[transition-state theory on ωB97M-V//r2SCAN+rVV10] Ge(100)-(2×1), with one H on each dimer atom, reaction Ge-H* + SiCl4 → Ge-SiCl3* + HCl (ligand exchange on a hydrogen-ended surface), 1.28 nm² cell (remark: not checked against measurements): log10(k/s⁻¹) from the adsorbed state at 300 °C = -4.7, log10(k/s⁻¹) from the adsorbed state at 400 °C = -2.0
[transition-state theory on RPBE//r2SCAN+rVV10] otherwise clean Si(001)-2×1, reaction CH3* + H* → CH4(g) (recombinative desorption) at neighbouring atoms of two dimers in one row (Si-CH3 and Si-H), 2.36 nm² cell (remark: r2SCAN+rVV10 missed its lab check on barriers): base-10 logarithm of the barrier-crossing rate constant in s⁻¹ at 400 °C = -5.4, base-10 logarithm of the barrier-crossing rate constant in s⁻¹ at 600 °C = -1.2, base-10 logarithm of the barrier-crossing rate constant in s⁻¹ at 800 °C = 1.5, base-10 logarithm of the barrier-crossing rate constant in s⁻¹ at 1000 °C = 3.3
[transition-state theory on rev-vdW-DF2//r2SCAN+rVV10] unmodified (10-10) surface of B4-type (wurtzite) ZnO, ligand transfer O* + MoF6 → O-MoF5* + F*, which hands F to a top Zn atom (originally bonded to 3 O), A = 1.34 nm² per surface cell (remark: not checked against measurements; a higher saddle may lie on the way; the saddle may be that of another motion): log10(k/s⁻¹) from the adsorbed state at 150 °C = 10.3, log10(k/s⁻¹) from the adsorbed state at 250 °C = 10.8, log10(k/s⁻¹) from the adsorbed state at 350 °C = 11.2
[transition-state theory on rev-vdW-DF2//r2SCAN+rVV10] hydroxylated monoclinic-phase HfO2 (-111), OH site density 2.3 per nm² terminal plus 2.3 per nm² bridging, reaction Ru(chd)(CO)3 → Ru(chd)(CO)2* + CO (neutral ligand's displacement; chd = 1,3-cyclohexadiene), lateral cell area of 1.31 nm² (remark: not checked against measurements): log10(k/s⁻¹) from the adsorbed state at 100 °C = -3.2, log10(k/s⁻¹) from the adsorbed state at 200 °C = 0.4, log10(k/s⁻¹) from the adsorbed state at 300 °C = 2.7, log10(k/s⁻¹) from the adsorbed state at 400 °C = 4.4
[transition-state theory on r2SCAN+rVV10] otherwise H-covered Si(001)-2×1, with one Sn atom in the nearest like top site that isn't bonded to the site, reaction SiHCl3(g) → SiHCl2* + Cl* (dissociative adsorption) at the two atoms of one dimer (bare Si and bare Si), 2.36 nm² cell (remark: this method missed its lab check on barriers): log10(k/s⁻¹) from the adsorbed state at 800 °C = 11.0, log10(k/s⁻¹) from the adsorbed state at 1000 °C = 11.1
[transition-state theory on r2SCAN+rVV10] H-covered Si(001)-2×1, reaction SiCl2(g) + H* → SiHCl2* (insertion in a surface bond) at a surface Ge atom next to Si, 2.36 nm² cell (remark: not checked against measurements): log10(k/s⁻¹) from the adsorbed state at 800 °C = 9.9, log10(k/s⁻¹) from the adsorbed state at 1000 °C = 10.3
[transition-state theory on rev-vdW-DF2//r2SCAN+rVV10] H-covered 4H-SiC(000-1) with bilayer steps, apart from the reacting sites, reaction CH3* + H* → CH2* + H2(g) (elimination from an adsorbed fragment; the group's H leaves with the other site's H, and its C atom bonds to that site) at an atom of a step's edge and a top atom bonded to it (Si-CH3 and C-H), lateral cell area of 2.62 nm² (remark: not checked against measurements): base-10 logarithm of the barrier-crossing rate constant in s⁻¹ at 1100 °C = -0.6, base-10 logarithm of the barrier-crossing rate constant in s⁻¹ at 1350 °C = 1.8, base-10 logarithm of the barrier-crossing rate constant in s⁻¹ at 1600 °C = 3.6
[transition-state theory on ωB97M-V//r2SCAN+rVV10] hydroxylated β-Ga2O3(010), with 5.8 terminal OH and 5.8 bridging OH per nm², reaction OH* + EtSH → SEt* + H2O (surface group's replacement), 1.37 nm² cell (remark: not checked against measurements; the products lie above the transition state): log10(k/s⁻¹) from the adsorbed state at 300 °C = 9.0, log10(k/s⁻¹) from the adsorbed state at 400 °C = 9.6